Simulation summary

compound & system & functional & remark & energy required to desorb the volatile reaction product [eV] \\
\hline
amorphous SiO$_{2}$ with a surface Si-CH$_{3}$ density of 4.1 nm⁻² & etch step (*O)2Si(CH3)2 + HF(g) + HF(g) → (*O)SiF(CH3)2 + *OH + HF(g) (HF breaking the Si-O back bond, with a second HF as the proton's relay), site: Si, initial bonds: O 1.64 Å, O 1.65 Å, C 1.84 Å, C 1.85 Å, bond broken: 1.65 Å, cell area: 1.45 nm² & r²SCAN+rVV10 & not checked against measurements; a better way to the gas may need less; may include the release of crowding strain; one patch of a glass that a learned potential made; one site of one small amorphous model & 0.24 \\